{"compound": "hydroxylated wz-ZnO(0001) (5.6 μ-OH nm⁻²)", "system": "O atom (in C2H5OZn; bonded to C and Zn, and to Zn of the surface) of the adsorbed product of the step O-ZnEt* + H2O2 → O-Zn(OEt)* + H2O (earlier: ZnEt2 binds at O-H and loses Et as C2H6), adsorbed at a surface density of 0.92 × 10¹⁴ per cm²", "method": "r²SCAN ΔSCF on r²SCAN+rVV10 geometries", "remark": "not checked against measurements; the slab has an unscreened polarization field; the product may have lower forms", "core-level O 1s binding-energy shift (relative to O bonded to H and O in gaseous H2O2) [eV]": -6.71, "initial-state part of the O 1s shift (relative to O bonded to H and O in gaseous H2O2) [eV]": -3.66, "final-state (screening) part of the O 1s shift (relative to O bonded to H and O in gaseous H2O2) [eV]": -3.05}
{"compound": "bare (100) face of MgO", "system": "surface Mg atom (bonded to 5 O, and to O of the adsorbate; 0.1 Å above the adsorbate-free surface's top heavy atom) beside intact adsorbed iPrOH, adsorbed at a surface density of 0.71 × 10¹⁴ per cm²", "method": "PBEsol ΔSCF on r²SCAN+rVV10 geometries", "remark": "its calibration, in a metal, may not carry over", "core-level Mg 2p3/2 binding energy (from the vacuum level of the adsorbate-free surface, calibrated to one measured line) [eV]": 53.54}
{"compound": "reaction RuCl4(g) + 2 [Al(CH3)2Cl]2(g) → Ru(s) + 4 Al(CH3)Cl2(g) + 4 CH3(g)", "method": "CCSD(T) with measured sublimation enthalpies", "reaction enthalpy at 298 K [eV]": 2.27}
{"compound": "a-InGaZnO (In:Ga:Zn = 4:1:1)", "system": "O atom (bonded to 2 In and 1 Ga; 3.16 Å from the defect) at an O vacancy holding one H (charge -1; as H on metal; the missing O was bonded to 3 In and 1 Zn; nearest metals In at 1.9 Å, Zn at 2.2 Å, In at 2.3 Å, In at 2.5 Å and Ga at 3.2 Å)", "method": "HSE06 on r²SCAN geometries", "remark": "such values missed their lab check; a learned potential made the glass; it may ionize in a larger cell; metals trap two of the electrons, and in HSE06 such forms are almost never as stable as charge +1", "quadrupole coupling C_Q of ¹⁷O [MHz]": 4.13}
{"compound": "F_O in amorphous Ga-Zn oxide (Ga:Zn = 5:1)", "system": "relative to half a molecule each of F₂ and O₂, electron chemical potential at the CBM, O site originally bonded to Ga at 1.81, 1.87 and 1.96 Å", "method": "r²SCAN", "remark": "a learned potential made the glass; not checked against measurements; one site in one model", "formation energy (charge +1) [eV]": -0.47}
{"compound": "monoclinic ZrO2", "space_group": "P21/c", "system": "Ti on Zr's site next to interstitial F, charge -2, spin 1/2, about C1 symmetry, nucleus: Zr with 7 O at 2.03 to 2.33 Å, 3.74 Å from the atom with the most spin", "method": "r²SCAN on HSE06 geometries", "remark": "hardly checked against measurements for such a metal; the isotropic part is numerically unsure by about 3 MHz; the isotropic part lacks core polarization; in a test radical the isotropic part was over 25% off the all-electron value", "isotropic ⁹¹Zr hyperfine coupling a [MHz]": -4.76}
{"compound": "La₂Si₂O₇ with an amorphous structure", "system": "one H2O molecule, at one cell's bottleneck, in a ring of 2 La, 4 Si and 6 O atoms, centred 1.7 Å from the nearest atom of the undisturbed glass, closest contact H to O 1.52 Å", "method": "r²SCAN+rVV10", "remark": "not checked against measurements; a learned potential made the glass; for the intact gas, which may also react with the glass; a lower path may be missing", "barrier to permeation (highest point of the easiest path through the glass, relative to the free gas) [eV]": 0.92, "zero-point correction to the barrier to permeation [eV]": 0.13}
{"compound": "m-HfO₂", "system": "Zr(Hf)–Hᵢ pair, charge 0, spin 1/2, about C1 symmetry, nucleus: Zr with 7 O at 2.14 to 2.25 Å and 1 H at 2.34 Å, part of the defect and with the most spin", "method": "DD-PBE0 on HSE06 geometries", "remark": "hardly checked against measurements for such a metal; this charge is never the stable one; the orbital term is left out, and may be large; the isotropic part lacks core polarization", "axial ⁹¹Zr hyperfine coupling b (A∥ = a + 2b) [MHz]": -14.4}